First-principles data

At the r²SCAN level, DyCu3S3 (R-3, rhombohedral) (remark: 4f moments left out) shows a magnetic moment of 0.00 μB/atom.

At the r²SCAN level, Mo$_5$Mn$_6$Si$_8$ (#62) (remark: the magnetic order is undecided) shows a magnetic moment of 0.78 μB/atom.

At the HSE06 level, NaAl$_5$Ti$_2$O$_{12}$ (#55) shows a magnetic moment of 0.00 μB/atom.

According to r²SCAN+rVV10, CsZnInSe$_3$ (#63) has a magnetic moment of 0.00 μB/atom.

According to r²SCAN, TiP (#216) has a magnetic moment of 0.00 μB/atom.

According to r²SCAN+D4, TaSe$_3$ (#11) has a magnetic moment of 0.00 μB/atom.

According to HSE06+D3, GeSb2S4 (R-3m) has a magnetic moment of 0.00 μB/atom.

According to r²SCAN+rVV10, YAsTe3 (P21/m) has a magnetic moment of 0.00 μB/atom.

At the r²SCAN level, Zr2Se2S (C2/m) shows a magnetic moment of 0.00 μB/atom.

According to r²SCAN, Pt$_2$Si$_3$ (#194) has a magnetic moment of 0.00 μB/atom.

According to r²SCAN, Sc$_2$N (#227) has a magnetic moment of 0.00 μB/atom.

According to r²SCAN, dolomite CaMg(CO3)2 (R-3) has a magnetic moment of 0.00 μB/atom.

At the r²SCAN+rVV10 level, VIn$_7$Ga$_8$Sb$_{16}$ (#121) shows a magnetic moment of 0.00 μB/atom.

According to r²SCAN+U, Ca16V15MoO48 (P-1) (remark: the magnetic order is undecided) has a magnetic moment of 0.11 μB/atom.

At the r²SCAN+U level, Ca$_2$CoNbO$_6$ (#14) shows a magnetic moment of 0.00 μB/atom.

According to r²SCAN+rVV10, Sr$_4$SeS$_3$ (#12) has a magnetic moment of 0.00 μB/atom.